First-principles data

With ωB97M-V/C-PCM//B3LYP-D4, we obtain for the aqueous cleavage of the Si-H bond of SiH(GeH3)(OH)-H (a cluster model of SiGe) by water (3 further explicit waters, in pure water, associative path) (remark: this method missed its lab check; the change with temperature is unreliable) a log₁₀(k_TST/s⁻¹) per bond (pure H₂O, 80 °C) of -4.5 and a log₁₀(k_TST/s⁻¹) per bond (pure H₂O, 160 °C) of -2.9. Calculations on the reaction O-H* + AlCl3 → O-AlCl2* + HCl (first ligand exchange) on hydroxylated m-HfO2(-111) (2.3 terminal OH, 2.3 bridging OH and 2.3 H2O nm⁻²) (lateral cell size 1.31 nm²) with RPBE//r2SCAN+rVV10 (remark: not checked against measurements; includes a rearrangement of the surface; other bonds change too) yield a ΔE_ads of the pre-reaction complex (negative when bound) of -0.96 eV. With B3LYP-D4/C-PCM, we obtain for the intermediate in the aqueous oxidation of the Si-H bond of Si(SiH3)(OH)2-H (a cluster model of silicon) by H2O2 with HF (3 further explicit waters, etchant at 1 mol/L, its parts already together, multistep oxidation; at this point: adduct) an internuclear distance of the scissile Si–H bond to the leaving group of 1.482 angstrom. Calculations on the reaction PH3(g) → PH2* + H* (dissociative adsorption; PH2 goes to the Ga atom and H to the As atom) at two top atoms that face each other across a trough (bare Ga and bare As) on bare GaAs(110) (lateral cell area of 1.35 nm²) with r2SCAN+rVV10 yield a d_P-Ga (new bond, final state) of 2.35 angstrom and a d_H-As (new bond, final state) of 1.51 angstrom. Calculations on the Y(La)–V(O) pair in hexagonal La2O3 (charge +1, spin 1/2, on the O site with 6 La at a mean 2.73 Å, about Cs symmetry, nucleus: La with 7 O at 2.35 to 2.74 Å, 7.33 Å from the atom with the most spin) with r2SCAN on HSE06 geometries (remark: the isotropic part lacks core polarization) yield a ¹³⁹La isotropic hyperfine coupling constant of 11.3 MHz and an anisotropic ¹³⁹La hyperfine coupling constant b (A∥ = a + 2b) of 0.20 MHz. Calculations on an ordered monolayer of the sulfonic acid C8H18O3S (R-SO3H → RSO3* + H*, R = octyl, H* on a surface anion) on adsorbate-free wurtzite-structure ZnO(10-10) (grafting density 2.39 molecules/nm², 2 per simulation cell) with BEEF-vdW on rev-vdW-DF2 geometries (remark: not checked against measurements) yield an energy change per molecule on reaction of the gas with the uncoated surface (negative if energy is released) of -3.00 eV. Calculations on an In(Mo) center in MoSi2 (I4/mmm) with RPBE on r2SCAN geometries (remark: not checked against measurements; may not be converged with the cell's size) yield a dissolution energy of In with elemental bulk In and Mo as reference states of 5.32 eV. With BEEF-vdW on rev-vdW-DF2 geometries, we obtain for an ordered monolayer of the sulfonic acid C6H6O3S (R-SO3H → RSO3* + ½ H2, R = phenyl) on bare Rh(111) (4.6 molecules per nm², 2 per cell) (remark: not checked against measurements) an energy change per molecule on reaction of the gas with the uncoated surface (negative if energy is released) of -0.82 eV and a bare-substrate work function of 5.36 eV. With r2SCAN molecular dynamics, we obtain for a recoiling Si atom in SiC (P63mc) (4H polytype, on one of the polytype's inequivalent sites, bonded to 4 C, 192-atom cell at 0 K, kicked about 3° off [0001], 3° from pointing at a bonded neighbour, on a line that passes 0.1 Å from the C atom 1.9 Å ahead) a maximum PKA displacement at a recoil energy of 74 eV of 4.74 angstrom. With r2SCAN+rVV10//rev-vdW-DF2, we obtain for the reaction ZrCpCl2* → ZrCpCl* + Cl* on Al-terminated D023-ZrAl3(110) (remark: the same calculation in rev-vdW-DF2 missed its lab check) an energy barrier for the surface reaction from the adsorbed initial state of 0.45 eV. With PBE0-D3(BJ)//ωB97X-D3(BJ), we obtain for ion-pair production in the gas phase (e + Cr(CO)4(N2) → N2⁺ + Cr(CO)4⁻ + e) (remark: not checked against measurements) a 0 K thermochemical limit for the reaction of 14.88 eV. With r²SCAN, we obtain for a Ga atom (bonded to 4 O; 3.28 Å from the defect) at an O vacancy (charge 0; the missing O was bonded to 1 Ga and 2 Zn; nearest metals Ga at 1.5 Å, Zn at 1.8 Å, Zn at 2.1 Å, Ga at 2.8 Å and Ga at 3.3 Å) in Ga-Zn-O in the amorphous phase (Ga:Zn at. ratio 1:1) (remark: such values missed their lab check; a learned potential made the glass; the sign means little, as η is near 1) a gallium-71 quadrupolar coupling C_Q of -11.6 MHz and a quadrupolar asymmetry of 0.92.